Simulation summary

Ir2BiSbSe2 (P2_1) / GGA-PBEsol / effective mass of electrons 0.26 m_0
CsYCdBr6(11-20) slab (P312), 7.2 Å film / optB88-vdW / calculated energy gap 3.29 eV
Ni3ZnSi2 (P6/mmm), neutral Si vacancy, 36-atom cell / PBEsol+DMFT / largest long-lived d-shell local moment in the paramagnetic state 0.061 Bohr magnetons / largest unscreened (instantaneous) d-shell local moment 0.964 Bohr magnetons
Y6SnP2S3 (P-1), neutral hydrogen at an interstitial site (H_i), 36-atom cell / optPBE-vdW / average DOS within approximately ±0.4 eV of the Fermi level 0.315 states/eV per atom
Cs2RhF4Cl2 (I4/mmm) / r²SCAN / volume 23.2 Å3/atom
Zr2TiCu (P4/mmm) / GGA-PBEsol (remark: without LO-TO splitting) / maximum zone-center phonon frequency (no LO-TO splitting) 239 1/cm
LaIrIn2(001) slab (Cmcm), 4.1 Å film / GGA-PBEsol / average DOS within approximately ±0.2 eV of the Fermi level 1.388 states/eV per atom
Ti2Co2Cu (P4/mbm) / GGA-PBEsol / elastic stiffness coefficient c33 269.5 GPa / elastic stiffness coefficient c44 68.97 GPa / Poisson's ratio (Hill) 0.334 / polycrystalline longitudinal sound velocity 6.058 km s⁻¹ / polycrystalline shear wave velocity 3.023 km s⁻¹ / Debye temperature from elastic constants 432.3 K
MgCuInTe3(010) slab (Cm), 4.4 Å film / GGA-PBEsol / specific surface energy 0.30 J/m²
ScZn2BiO6 (R3), substitutional indium on the zinc site (InZn) (site 2 of 2), 1 in 8 / r²SCAN / substitution energy -0.12 eV
ordered PbSe0.8Te0.2(001) slab (I4/mmm), 15.4 Å film / BEEF-vdW / calculated smallest valence-to-conduction band gap at the same k-point 0.482 eV
Sc2PdAg (Fm-3m), neutral missing silver atom (VAg), 32-atom cell / r²SCAN / average DOS within approximately ±0.4 eV of the Fermi level 0.759 states/eV per atom
VB3 (C2/m), substitutional carbon on the boron site (C_B) (4-fold site), 1 in 18 / HSE / average DOS within approximately ±0.4 eV of the Fermi level 0.102 states/eV per atom
Sn6Se5 (C2/m) / MS0 (remark: doubtful: it includes the strain energy of another functional's geometry) / formation energy from the elements -0.21 eV per atom
LaNiGa (P6_3/mmc), neutral missing gallium atom (VGa), 24-atom cell / r²SCAN / average outward displacement of the defect's nearest neighbors 0.191 Å / max. displacement of host atoms 0.191 Å
CoGa2(010) slab (Cmcm), 12.6 Å film / vdW-DF (remark: doubtful: it includes the strain energy of another functional's geometry) / specific surface energy 1.06 J/m²